DFT results

Q: What does r2SCAN+rVV10 give for the reaction O-H* + SiH3(NiPr2) → O-SiH2(NiPr2)* + H2 (first ligand exchange) on a-SiO₂ (4.1 OH/nm²) (1.45 nm² supercell) (remark: this method missed its lab check on barriers; one patch of a glass that a learned potential made)?
A: The activation energy from the adsorbed state is 1.65 eV.